DFT results

intermetallic Sc4HfAl2 in R-3m, no. 166, (0001) surface, 7.3 Å thick
functional: optB88-vdW
remark: doubtful: it includes the strain energy of another functional's geometry
surface energy per unit area: 1.3 J/m^2

Ga3PAs2 in Cmc21, no. 36, (010) surface, 10.2 Å thick
functional: PBEsol+D3(BJ)
remark: doubtful: it includes the strain energy of another functional's geometry
surface energy per unit area: 0.9 J/m^2